Computed values

Formula	Symmetry	Theory	Hole effective mass m$_{h}$* harmonically averaged over directions [m_0]
MgCdSeTe	Cc	optB86b-vdW	0.316